Calculated properties

r²SCAN predicts that the (110) surface plane of monoclinic W3Mo4 [C2/m] (film 12.9 angstroms in thickness) has a density of states within about 0.2 eV of the Fermi energy of 0.658 states/eV per atom.
PBE predicts that a (111) film of Au (about 7 Å thick, with Fe for the outermost Au) has a density of states within about 0.2 eV of the Fermi energy of 1.446 states/eV per atom, a spin polarization near E_F of -76.70 % and a largest on-site spin moment of 2.978 Bohr magnetons.
PBEsol gives the (100) surface plane of monoclinic WMo5 [C2/m] (film 11.5 angstroms in thickness) a density of states within about 0.2 eV of the Fermi energy of 0.764 states/eV per atom.
LDA (VWN) predicts that the (010) surface plane of orthorhombic CuSc [Cmcm] (film 19.8 angstroms in thickness) has a density of states within about 0.2 eV of the Fermi energy of 0.904 states/eV per atom.
PBE gives L21 LuCu2In a density of states within about 0.2 eV of the Fermi energy of 0.352 states/eV per atom and an avg. Fermi velocity v_F of 7.006 10⁵ m/s.
BLYP predicts that the (110) surface of Ru2Cu3Al5 [C2/m] (11.9 Å film) has a density of states within about 0.2 eV of the Fermi energy of 0.384 states/eV per atom.
PBE gives trigonal TaNbC [P3m1] a density of states within about 0.2 eV of the Fermi energy of 0.289 states/eV per atom, a G_VRH of 127.6 GPa, a VRH Young's modulus of 325.4 GPa, an elastic constant C11 of 443.1 GPa, an elastic constant C12 of 149.3 GPa and an elastic constant C13 of 129.5 GPa.
revPBE predicts that the (110) surface plane of orthorhombic ScVSi4 [F222] (film 8.4 angstroms in thickness) has a density of states within about 0.2 eV of the Fermi energy of 0.722 states/eV per atom.
PBE gives the (100) surface plane of eta2-AlCu [C2/m] (film 10.9 angstroms in thickness) (remark: doubtful) a density of states within about 0.2 eV of the Fermi energy of 0.374 states/eV per atom.
LDA (VWN) predicts that a (111) film of tantalum (thickness ≈ 10 Å, Nb substituted for the outermost Ta) has a density of states within about 0.2 eV of the Fermi energy of 1.235 states/eV per atom.
r²SCAN gives the (010) surface of Th2SiGe [Pmc21] (5.9 Å film) a density of states within about 0.2 eV of the Fermi energy of 1.064 states/eV per atom.
r²SCAN predicts that the (001) surface plane of orthorhombic RuNi2Si6 [Immm] (film 11.7 angstroms in thickness) has a density of states within about 0.2 eV of the Fermi energy of 0.365 states/eV per atom.
PBEsol gives the (001) surface plane of monoclinic Co3Ni2 [C2/m] (film 3.9 angstroms in thickness) a density of states within about 0.2 eV of the Fermi energy of 1.532 states/eV per atom, a spin polarization near E_F of -80.36 % and a largest on-site spin moment of 1.834 Bohr magnetons.
SCAN gives a (0001) film of Cu (about 13 Å thick) a density of states within about 0.2 eV of the Fermi energy of 0.337 states/eV per atom.
rev-vdW-DF2 predicts that 3R-NbS2 [R3m] has a density of states within about 0.2 eV of the Fermi energy of 0.858 states/eV per atom and an avg. Fermi velocity v_F of 2.528 10⁵ m/s.
LDA (VWN) gives the (110) surface plane of B2 AuMg (film 13.8 angstroms in thickness) a density of states within about 0.2 eV of the Fermi energy of 0.291 states/eV per atom.
optB88-vdW predicts that the (110) surface plane of tetragonal W2MoSi6 [I4/mmm] (film 6.8 angstroms in thickness) has a density of states within about 0.2 eV of the Fermi energy of 0.652 states/eV per atom.
r²SCAN predicts that the (001) surface plane of monoclinic copper(II) fluoride (film 4.7 angstroms in thickness) has a density of states within about 0.2 eV of the Fermi energy of 0.908 states/eV per atom.
r2SCAN+rVV10 gives the (110) surface plane of cubic PdAsSe [P213] (film 8.6 angstroms in thickness) a density of states within about 0.2 eV of the Fermi energy of 0.410 states/eV per atom.
PBEsol predicts that tetragonal CeCo2Si2 [I4/mmm] (remark: doubtful) has a density of states within about 0.2 eV of the Fermi energy of 1.168 states/eV per atom.
PBEsol gives a (110) film of SrMgScCd (thickness t ≈ 8 Å) a density of states within about 0.2 eV of the Fermi energy of 1.208 states/eV per atom.
PBE gives the (10-10) surface plane of trigonal ZrTa2C3 [P-3m1] (film 11.0 angstroms in thickness) a density of states within about 0.2 eV of the Fermi energy of 0.282 states/eV per atom.
LDA gives a (001) film of CoPt (~9 Å slab cut parallel to the {311} planes of the cubic parent structure) a density of states within about 0.2 eV of the Fermi energy of 1.331 states/eV per atom, a spin polarization near E_F of -66.46 % and a largest on-site spin moment of 1.880 Bohr magnetons.
PBEsol predicts that rhombohedral CdSnSeTe [R3m] has a density of states within about 0.2 eV of the Fermi energy of 0.190 states/eV per atom and an avg. Fermi velocity v_F of 5.367 10⁵ m/s.